{"compound": "tetragonal VGeSb", "space_group": "P4/nmm, No. 129", "system": "(100)-oriented surface, 9.0 Å slab", "method": "DFT (PBEsol)", "surface energy [J/m²]": 1.47}
{"compound": "BiPO4", "space_group": "Cmcm", "system": "(100) surface, 7.0 Å film", "method": "r²SCAN+D3(BJ)-ATM", "surface energy [J/m²]": 0.57}
{"compound": "Ti2TaW2Mo4", "space_group": "C2/m", "system": "(001) surface, 6.7 Å film", "method": "r2SCAN meta-GGA", "surface energy [J/m²]": 2.76}
{"compound": "Fe2PdAl2B2", "space_group": "Cmmm", "system": "(100) surface, 4.3 Å film", "method": "DFT (PBEsol)", "surface energy [J/m²]": 2.79}
{"compound": "tetragonal MgGeN2", "space_group": "I-42d, No. 122", "system": "(110)-oriented surface, 5.0 Å slab", "method": "rMS-RPBEl", "remark": "doubtful: it includes the strain energy of another functional's geometry", "surface energy [J/m²]": 1.68}
{"compound": "orthorhombic cadmium mercury sulfide CdHg2S3", "space_group": "Imm2, No. 44", "system": "(100)-oriented surface, 10.4 Å slab", "method": "r2SCAN meta-GGA", "surface energy [J/m²]": 0.32}
{"compound": "NiAs-type ScTe", "space_group": "P6_3/mmc, No. 194", "system": "(11-20)-oriented surface, 18.2 Å slab", "method": "r²SCAN+SOC", "remark": "doubtful: it includes the strain energy of another functional's geometry", "surface energy [J/m²]": 0.75}
{"compound": "tetragonal intermetallic Hf5Ru4In", "space_group": "P4/mmm, No. 123", "system": "(110)-oriented surface, 9.0 Å slab", "method": "DFT (PBEsol)", "surface energy [J/m²]": 2.16}
{"compound": "hexagonal intermetallic BaRh2Sn", "space_group": "P6_3/mmc, No. 194", "system": "(10-10)-oriented surface, 3.9 Å slab", "method": "r²SCAN+SOC", "remark": "doubtful: it includes the strain energy of another functional's geometry", "surface energy [J/m²]": 1.23}
{"compound": "tetragonal intermetallic Sc2AgGa2", "space_group": "P4/mbm, No. 127", "system": "(100)-oriented surface, 10.1 Å slab", "method": "MACE-MPA-0 (machine-learned potential)", "surface energy [J/m²]": 1.39}
{"compound": "cubic intermetallic ZrPtCuAl", "space_group": "F-43m, No. 216", "system": "(110)-oriented surface, 4.5 Å slab", "method": "DFT (PBEsol)", "surface energy [J/m²]": 1.76}
{"compound": "tetragonal sodium indium bromide Na4InBr5", "space_group": "I4/m, No. 87", "system": "(100)-oriented surface, 4.8 Å slab", "method": "DFT (PBEsol)", "surface energy [J/m²]": 0.20}
{"compound": "tetragonal scandium titanium phosphide ScTiP", "space_group": "P4/nmm, No. 129", "system": "(001)-oriented surface, 14.1 Å slab", "method": "r2SCAN meta-GGA", "surface energy [J/m²]": 1.28}
{"compound": "monoclinic Cu2SiSe3", "space_group": "Cc, No. 9", "system": "(010)-oriented surface, 5.8 Å slab", "method": "PET-OMat-S (machine-learned potential)", "surface energy [J/m²]": 0.24}
{"compound": "monoclinic ordered Sc0.25In0.25Al0.5N", "space_group": "C2/m, No. 12", "system": "(010)-oriented surface, 4.6 Å slab", "method": "DFT (PBEsol)", "surface energy [J/m²]": 2.64}
{"compound": "trigonal Zr2TaC2N", "space_group": "P3m1, No. 156", "system": "(11-20)-oriented surface, 9.7 Å slab", "method": "r²SCAN+SOC", "surface energy [J/m²]": 3.06}
{"compound": "InAl4N2P3", "space_group": "R3m", "system": "(11-20) surface, 7.3 Å film", "method": "DFT (PBEsol)", "surface energy [J/m²]": 0.72}
{"compound": "cubic iridium cobalt germanide IrCoGe2", "space_group": "Fm-3m, No. 225", "system": "(110)-oriented surface, 4.2 Å slab", "method": "r2SCAN meta-GGA", "surface energy [J/m²]": 0.87}
{"compound": "monoclinic lithium barium gallium phosphide LiBaGaP2", "space_group": "C2/m, No. 12", "system": "(100)-oriented surface, 5.4 Å slab", "method": "r²SCAN+D3(BJ)-ATM", "remark": "doubtful: it includes the strain energy of another functional's geometry", "surface energy [J/m²]": 1.06}
{"compound": "orthorhombic titanium molybdenum germanide TiMoGe4", "space_group": "F222, No. 22", "system": "(110)-oriented surface, 6.4 Å slab", "method": "PET-MAD-S 1.6 (machine-learned potential)", "surface energy [J/m²]": 1.40}
{"compound": "B2 LiTl", "system": "(110)-oriented surface, 16.9 Å slab", "method": "HISS", "remark": "doubtful: it includes the strain energy of another functional's geometry", "surface energy [J/m²]": 0.57}
{"compound": "monoclinic Lu2Si2O7", "space_group": "P2_1/c, No. 14", "system": "(010)-oriented surface, 10.6 Å slab", "method": "r²SCAN+rVV10", "surface energy [J/m²]": 1.40}
{"compound": "tetragonal scandium rhodium copper silicide ScRhCuSi2", "space_group": "I-4m2, No. 119", "system": "(100)-oriented surface, 7.7 Å slab", "method": "HSE06 hybrid DFT", "remark": "doubtful: it includes the strain energy of another functional's geometry", "surface energy [J/m²]": 1.79}
{"compound": "Ga3NAsSb", "space_group": "Imm2", "system": "(010) surface, 3.9 Å film", "method": "MACE-MPA-0 (machine-learned potential)", "surface energy [J/m²]": 0.33}